Computed values

Formula, Space group, System, Functional, Remark, Result
Co2Fe2N, P4/mmm, pressurized to 2.5 GPa, GGA-PBE, doubtful, near-EF spin polarization -53.08 %
Pt3Fe2, R-3m, -, LDA, -, near-EF spin polarization -0.39 %; largest atomic spin magnetic moment 2.369 Bohr magnetons
antiperovskite NiFe3N, -, pressurized to 6 GPa, GGA-PBEsol, -, near-EF spin polarization -44.50 %; largest atomic spin magnetic moment 1.805 Bohr magnetons
Ti6CrC4Ge, P-6m2, -, GGA-PBE, -, near-EF spin polarization 4.38 %